{"compound": "Cs2HgAsBr6", "space_group": "Fm-3m", "system": "element: Hg", "method": "r2SCAN", "avg. screening shift (Hg 4f7/2) [eV]": -0.17}